First-principles data

ScTaPt4Ga2 [P-6m2, no. 187], pressure: 9 GPa by HSE -> N(E) within ~0.2 eV of E_F 0.332 states/eV per atom
TiRuCN [R3m] by r²SCAN -> N(E) within ~0.2 eV of E_F 0.596 states/eV per atom, average electron speed at the Fermi level 2.717 10⁵ m/s
HfCdMg2 [P4/mmm, no. 123] by HSE12+SOC -> N(E) within ~0.2 eV of E_F 0.424 states/eV per atom, average electron speed at the Fermi level 6.419 10⁵ m/s
Zr2AlB [R-3m, no. 166] by TASK -> N(E) within ~0.2 eV of E_F 0.484 states/eV per atom, average electron speed at the Fermi level 4.560 10⁵ m/s
VCr7 [I4/mmm], at 6 GPa by GGA-PBEsol -> N(E) within ~0.2 eV of E_F 0.589 states/eV per atom, modulus of rigidity (Hill average) 133.0 GPa, Young's modulus (Voigt–Reuss–Hill average) 347.1 GPa, C11 464.1 GPa, C12 262.6 GPa, C13 166.0 GPa
Mg3Y4Ag [P4/mmm, no. 123], using the Mg3La4Ag cell parameters by SCAN -> N(E) within ~0.2 eV of E_F 0.983 states/eV per atom
CaAgBi [P-6m2, no. 187], using the CaAgSb cell parameters by GGA-PBEsol -> N(E) within ~0.2 eV of E_F 0.343 states/eV per atom
Y2BiO2 [I4/mmm], +1.2% uniaxial strain along [100] by SCAN -> N(E) within ~0.2 eV of E_F 0.116 states/eV per atom
Zr2Cu3AgSn4 [C222] by revTPSS -> N(E) within ~0.2 eV of E_F 0.428 states/eV per atom
ordered Ta0.5Nb0.5As [Cm, no. 8] by r²SCAN -> N(E) within ~0.2 eV of E_F 0.502 states/eV per atom
Mn3Ir4Ga [Pmmm, no. 47], (001) plane strained biaxially by -0.8% by GGA-PBEsol (remark: doubtful) -> N(E) within ~0.2 eV of E_F 0.591 states/eV per atom, spin polarization P close to the Fermi level 1.38 %, largest local spin magnetic moment μ_spin 2.860 μ_B, elastic strain energy 2.348 meV atom⁻¹, mean in-plane normal stress in the tension-positive convention -3.590 GPa
RuCu3Al6 [P3m1], +3.6% shear strain between [1-100] and [0001] by GAM -> N(E) within ~0.2 eV of E_F 0.218 states/eV per atom, elastic strain energy 4.458 meV atom⁻¹, shearing stress (τ) 2.549 GPa